Computed values

1. Fe2As2O7 (C2/m): HSEsol largest spin moment on one atom 3.678 μB
2. VPtGe (P21/m): HSE06 hybrid DFT volume 14 Å³ per atom
3. Ag3PS2Te2 (C2): HSE06 hybrid DFT calculated band gap 1.5 eV
4. CuIn2AsSe2 (I-4m2), biaxially strained by +3% in the (001) plane: MACE-MPA-0 (machine-learned potential) energy relative to the unstrained cell 7.781 meV/atom, mean in-plane stress, positive in tension 1.503 GPa
5. Cu2PbTe3 (Imm2): r2SCAN meta-GGA volume 30 Å³ per atom
6. Li2TlSbO4 (I-42m), on the lattice of Li2TlAsO4: r2SCAN meta-GGA (remark: without LO-TO splitting) highest zone-center phonon 719 cm⁻¹
7. V4Ir (C2/m): r2SCAN meta-GGA calculated band gap 0.0 eV
8. Ti4MoPd (P4/mmm): EAM (force field) volume 17 Å³ per atom
9. ScInN2 (R3m), -1.5% biaxial strain in the (0001) plane, other dimensions held: DFT-LDA energy relative to the unstrained cell 7.518 meV/atom, mean in-plane stress, positive in tension -5.700 GPa
10. Ba2SrIn (P4/mmm): HSE06 hybrid DFT density of states within about 0.2 eV of the Fermi level 0.612 states/eV per atom, mean Fermi velocity 3.728 10⁵ m/s, shear modulus (Hill average) 9.85 GPa, Young's modulus (Hill average) 23.86 GPa, elastic constant C11 29.20 GPa, elastic constant C12 5.34 GPa
11. Ti4Zr4BiSb3 (Amm2): HSEsol volume 20 Å³ per atom
12. alpha-Sr2VO4 (I4/mmm), (100)-plane biaxial strain: +2.4%, cell clamped out of plane: mBEEF density of states within about 0.2 eV of the Fermi level 0.305 states/eV per atom, spin polarisation near the Fermi level 99.92 %, largest spin moment on one atom 1.064 μB
13. In2BiSbS2 (Cm), -1% [010] uniaxial strain: HSE06+D3(BJ) volume 27 Å³ per atom
14. BaSrHf3O8 (Cm): HSE06 hybrid DFT (remark: without LO-TO splitting) highest zone-center phonon 667 cm⁻¹
15. Th4SiGe3Se4 (C2/m): HISS volume 24 Å³ per atom
16. Ca2Mn3AgGe4 (C222): SevenNet-l3i5 (machine-learned potential) formation energy -0.3 eV per atom
17. ordered BaGa0.5Al0.5 (R3m): TM density of states within about 0.2 eV of the Fermi level 0.684 states/eV per atom, mean Fermi velocity 2.411 10⁵ m/s
18. WMnIrRh (I-4m2): GGA-PBEsol (remark: not the ground state) density of states within about 0.2 eV of the Fermi level 0.884 states/eV per atom, mean Fermi velocity 3.683 10⁵ m/s, spin polarisation near the Fermi level 23.65 %, shear modulus (Hill average) 168.2 GPa, Young's modulus (Hill average) 420.6 GPa, elastic constant C11 396.1 GPa
19. BeCd2ZnTe4 (R3m): r2SCAN meta-GGA formation energy -0.5 eV per atom
20. InAlPAs (R3m), biaxially strained by +3% in the (0001) plane: GGA-PBEsol energy relative to the unstrained cell 18.63 meV/atom, mean in-plane stress, positive in tension 4.032 GPa
21. Fe2CoIr6 (P-31m): GGA-PBEsol lowest optical phonon at the zone centre (negative if imaginary) 90.37 cm⁻¹
22. InAl2PAs2 (Imm2), under 2 GPa pressure: r2SCAN meta-GGA volume 23 Å³ per atom
23. HPbSeCl (C2/m): rVV10 hole mass (harmonic mean over directions) 0.635 m_e, highest zone-centre vibration of the computed cell 2261 cm⁻¹
24. foordite SnNb2O6: DD-RSH-CAM calculated smallest direct gap 2.998 eV